Task: estimate the r²SCAN result for ZnLiPTeSe3 (P1, #1) (remark: doubtful: it includes the strain energy of another functional's geometry).
Answer: ΔH_mix relative to LiZnPTe4 (I-4) and LiZnPSe4 (I-4) 6.878 meV atom⁻¹